Computed values

* NbAu2 (space group I4/mmm), (001) slab, 6.0 Å film: r²SCAN electron work function 4.36 eV
* MgMnZn6 (space group Amm2), (010) slab, 8.3 Å film: AM05 electron work function 2.93 eV
* ScCoC2, (100)-oriented slab, about 12 Å thick, with Ir for the outermost Co: HISS electron work function 4.25 eV
* B19 MoRh, (001) slab, 9.6 Å film: optB88-vdW electron work function 5.22 eV